Computed values

[r²SCAN on HSE06 geometries] monoclinic HfO2 [P21/c], Mg on Hf's site next to S on O's site, charge +1, spin 1/2, on the O site with 3 Hf at a mean 2.08 Å, about C1 symmetry, nucleus: Hf with 7 O at 2.02 to 2.25 Å and 1 S at 3.15 Å, 3.15 Å from the atom with the most spin (remark: this charge is never the stable one; the isotropic part lacks core polarization): Hf-177 isotropic HFCC = 13.5 MHz, dipolar ¹⁷⁷Hf hyperfine coupling constant T (A∥ = a_iso + 2T) = 1.36 MHz